First-principles data

We ran r2SCAN on tetragonal Sc₃AgN [P4/mbm, #127] and found that its bulk resistivity times mean free path along the axis where the product is largest is 34.5 ×10⁻¹⁶ Ω m² and its spin polarisation of the current is -42 %.

We ran r2SCAN on AmP$_{3}$O$_{9}$ [C222$_{1}$] and found that its distance to the convex hull is 0.0 meV atom⁻¹, its E$_{coh}$ is 5.51 eV/atom, its volumetric mass density is 4.55 g/cc and its formation energy per atom including spin-orbit coupling is -2.600 eV/atom.